crystal & symmetry & theory & ΔH$_{f}$ [eV atom⁻¹] & experiment \\
\hline
Ge1 Li2 Mg1 O4 & #31 & r2SCAN meta-GGA & -2.36 & - \\
Cr3Ni2Si & I41/a & r2SCAN+rVV10 & -0.21 & - \\
Ge3 Ni2 Y1 & #139 & r2SCAN meta-GGA & -0.59 & - \\
LiBO2 & Pmc21 & HSE06 hybrid DFT & -2.41 & LiBO2 (P21/c): formation enthalpy -1032.2 kJ/mol (298.15 K) \\
Cu3 Nb1 Pd1 S4 & #215 & DFT (PBE) & -0.47 & - \\
full-Heusler LiIrGa$_{2}$ & - & DFT (PBE) & -0.48 & - \\
Ga5 Pd13 & #12 & DFT (PBE) & -0.55 & - \\
S7 Te2 & #5 & r2SCAN+rVV10 & 0.04 & - \\
Li1 Pb1 Pd2 & #225 & r2SCAN meta-GGA & -0.43 & - \\
(NO2)BiF6 & Cmmm & r2SCAN+rVV10 & -1.49 & - \\
Ba2 Ni2 O5 & #5 & r2SCAN meta-GGA & -1.91 & - \\
CuMn12Cl26 & P-1 & r2SCAN+U & -1.55 & - \\